Calculations on MoNbS4 (space group Pmmn) with r²SCAN+D3(BJ) yield a density of states within about 0.4 eV of the Fermi level of 0.482 states/eV per atom, a shear modulus (Hill average) of 33.69 GPa, a Young's modulus (Hill average) of 84.35 GPa and a Poisson's ratio (Hill average) of 0.252.
Calculations on HfNbS₄ (space group P3̄m1) with LDA (VWN) yield a density of states within about 0.4 eV of the Fermi level of 0.359 states/eV per atom.
With GGA-PBEsol, we obtain for Au₂CdGeTe₄ (space group Fmm2) a density of states within about 0.4 eV of the Fermi level of 0.212 states/eV per atom.
Calculations on HfTiVN₄ (space group Cmc2₁) with HISS yield a density of states within about 0.4 eV of the Fermi level of 0.080 states/eV per atom.
Calculations on SnSi₂ (space group Pmna) (+3% uniaxial strain along [010], other dimensions held) with r²SCAN yield a density of states within about 0.4 eV of the Fermi level of 0.130 states/eV per atom, an energy relative to the unstrained cell of 8.284 meV/atom and a uniaxial stress, positive in tension of 3.627 GPa.
Calculations on CdNi₂ (space group Pnma) with HSE12s (remark: doubtful: the cell isn't fully relaxed) yield a density of states within about 0.4 eV of the Fermi level of 0.238 states/eV per atom, a spin polarisation near the Fermi level of -7.14 % and a largest spin moment on one atom of 1.030 μB.
Calculations on MnPd₄Ni (space group P1̄) with HSE12s yield a density of states within about 0.4 eV of the Fermi level of 0.332 states/eV per atom, a spin polarisation near the Fermi level of -11.56 % and a largest spin moment on one atom of 4.533 μB.
With r²SCAN, we obtain for Nb₃Mo₂Ru (space group Cmmm) (+1.5% biaxial strain in the (001) plane) a density of states within about 0.4 eV of the Fermi level of 0.556 states/eV per atom, an energy relative to the unstrained cell of 10.12 meV/atom and a mean in-plane stress, positive in tension of 6.636 GPa.
Calculations on Cu3Ag6In2 (space group C2/m) with HSE yield a density of states within about 0.4 eV of the Fermi level of 0.246 states/eV per atom.
Calculations on ZrSeTe (space group P1̄) with rev-vdW-DF2 yield a density of states within about 0.4 eV of the Fermi level of 0.232 states/eV per atom.
With GGA-PBEsol, we obtain for NiPtAg₄Cu₁₀ (space group Pm) (+3% uniaxial strain along [001]) a density of states within about 0.4 eV of the Fermi level of 0.403 states/eV per atom, an energy relative to the unstrained cell of 6.530 meV/atom and a uniaxial stress, positive in tension of 5.369 GPa.
Calculations on Mn₃AuN (space group P4̄m2) with MGGAC (remark: doubtful: the average over energy may be far from the value at the Fermi level itself, and can even change the other way) yield a density of states within about 0.4 eV of the Fermi level of 0.489 states/eV per atom.